compound  space group  theory  principal EFG component V_zz at the Bi site [×10²¹ V/m²]  EFG asymmetry parameter η at the Bi site  absolute value of the nuclear quadrupole coupling constant of bismuth [MHz]  highest NQR transition frequency for Bi [MHz]
Cs₂RbScBi₂  Ibam, no. 72  r²SCAN+rVV10  12.6  0.49  129  21.0